Simulation summary

[r2SCAN meta-GGA] La2Y3Si3C [P63/mcm, No. 193], (10-12) face: work function = 3.01 eV
[r2SCAN meta-GGA] KZr2N2Se2 [R-3m, No. 166], (01-15) face: work function = 4.94 eV
[r2SCAN meta-GGA] CsCl-type ScCo, (110) face: work function = 4.20 eV
[r2SCAN meta-GGA] Hf2GaAl [C2/m], (112) surface: work function = 4.54 eV
[r2SCAN meta-GGA] HfCo5 [F-43m, No. 216], (210) face: work function = 4.07 eV
[r2SCAN meta-GGA] Pb2Si2O7 [C2], (001) surface: work function = 6.10 eV
[r2SCAN meta-GGA] Ba4RhPd3 [P-3m1], (0001) surface: work function = 2.66 eV
[r2SCAN meta-GGA] ThCu2Si2 [I4/mmm], (103) surface: work function = 3.78 eV
[r2SCAN meta-GGA] Ni2ZnGa [Fm-3m, No. 225], (110) face, no spin: work function = 4.88 eV
[r2SCAN meta-GGA] Lu3Ag2Zn2 [I4/mmm, No. 139], (105) face: work function = 3.82 eV
[r2SCAN meta-GGA] half-Heusler NiZnSb, (110) face, no spin: work function = 4.69 eV
[r2SCAN meta-GGA] La6Rh5 [Pnnm, No. 58], (101) face: work function = 2.42 eV
[r2SCAN meta-GGA] ZrPt5Al [P4/mmm, No. 123], (111) face: work function = 4.85 eV
[rev-vdW-DF2] Ti2Mo5Bi2 [I4/mmm, No. 139], (001) face: work function = 4.39 eV
[r2SCAN meta-GGA] PdSn2 [Fm-3m, No. 225], (111) face: work function = 4.25 eV
[r2SCAN+rVV10] Th5Ag2Sb [I4/mcm, No. 140], (102) face: work function = 3.36 eV